First-principles data

Compound & Case & Functional & Remark & Result \\
\hline
adsorbate-free monoclinic HfO$_2$(001) surface & ordered monolayer of the phosphonic acid C12H27O3P (R-PO(OH)2 → RPO3H* + H*, R = dodecyl, H* on a surface anion), 2.53 molecules/nm², 2 per cell & BEEF-vdW on rev-vdW-DF2 geometries & not checked against measurements; protons moved, so the layer isn't quite the equation's product; includes a rearrangement of the surface & reaction energy per molecule relative to the uncoated surface and gas-phase molecules (negative = favorable) -3.57 eV \\
clean copper (111) surface & ordered monolayer of the phosphonic acid C11H26NO3P (R-PO(OH)2 → RPO3H* + ½ H2, R = 11-aminoundecyl), 5.21 molecules/nm², 2 per cell & rev-vdW-DF2 & not checked against measurements & reaction energy per molecule relative to the uncoated surface and gas-phase molecules (negative = favorable) -2.24 eV; monolayer formation energy per unit area from the uncoated surface and the gas (negative if favourable) -11.7 eV/nm²; φ (uncoated substrate) 5.07 eV \\
clean molybdenum (110) surface & ordered monolayer of the thiol C4H10S (R-SH → RS* + ½ H2, R = butyl), 4.77 molecules/nm², 1 per cell & BEEF-vdW on rev-vdW-DF2 geometries & not checked against measurements & reaction energy per molecule relative to the uncoated surface and gas-phase molecules (negative = favorable) -2.32 eV; φ (uncoated substrate) 4.79 eV \\
pristine (101) face of TiO$_2$ in the anatase structure & ordered monolayer of the sulfonic acid C8H18O3S (R-SO3H → RSO3* + H*, R = octyl, H* on a surface anion), 3.45 molecules/nm², 2 per cell & BEEF-vdW on rev-vdW-DF2 geometries & not checked against measurements & reaction energy per molecule relative to the uncoated surface and gas-phase molecules (negative = favorable) -1.90 eV \\
bare α-Al2O3(0001) & ordered monolayer of the carboxylic acid C11H5F17O2 (R-COOH → RCOO* + H*, R = 1H,1H,2H,2H-perfluorodecyl, H* on a surface anion), 2.04 molecules per nm², 2 per cell & BEEF-vdW on rev-vdW-DF2 geometries & not checked against measurements; a surface atom has sunk, which raises the work function, and another form may be as low & reaction energy per molecule relative to the uncoated surface and gas-phase molecules (negative = favorable) -3.03 eV \\
clean ruthenium (0001) surface & ordered monolayer of the phosphonic acid C12H11O3P (R-PO(OH)2 → RPO3H* + ½ H2, R = biphenyl-4-yl), 3.97 molecules/nm², 2 per cell & BEEF-vdW on rev-vdW-DF2 geometries & not checked against measurements & reaction energy per molecule relative to the uncoated surface and gas-phase molecules (negative = favorable) -2.01 eV; φ (uncoated substrate) 5.24 eV \\
bare W(110) & ordered monolayer of the alkyne C12H5F17 (R-C≡CH → RCC* + ½ H2, R = 1H,1H,2H,2H-perfluorodecyl), 2.36 molecules per nm², 1 per cell & r²SCAN+rVV10 on rev-vdW-DF2 geometries & not checked against measurements & reaction energy per molecule relative to the uncoated surface and gas-phase molecules (negative = favorable) -4.96 eV; φ (uncoated substrate) 5.02 eV \\
hydroxylated α-quartz SiO$_2$(0001) (9.7 geminal silanols/nm²) & ordered monolayer of the aminosilane C8H21NSi (O-H* + R-SiMe2(NMe2) → O-SiMe2R* + HNMe2, R = butyl), 2.44 molecules/nm², 2 per cell & BEEF-vdW on rev-vdW-DF2 geometries & not checked against measurements & reaction energy per molecule relative to the uncoated surface and gas-phase molecules (negative = favorable) -0.79 eV \\